Calculated properties

Formula & Symmetry & System & Theory & Remark & Result \\
\hline
Cu2Al3 & P-3m1 & interstitial N, having pushed one Cu off its site & PBEsol & not checked against measurements; a lower pair with a displaced host atom isn't counted & formation energy above that of the most favorable N site, at the Cu-rich extreme where the formation energy of a native defect falls to zero 0.00 eV; formation energy above that of the most favorable N site, at the Al-rich extreme where the formation energy of a native defect falls to zero 0.31 eV; formation energy relative to the most stable N site, at the midpoint of the chemical potential range 0.11 eV \\
NiAl & Pm-3m & N at a vacancy of Ni near Ni on Al's site & RPBE & not checked against measurements & formation energy above that of the most favorable N site, at the Ni-rich extreme where the formation energy of a native defect falls to zero 0.00 eV; formation energy above that of the most favorable N site, at the Al-rich extreme where the formation energy of a native defect falls to zero 1.77 eV; formation energy relative to the most stable N site, at the midpoint of the chemical potential range 0.86 eV \\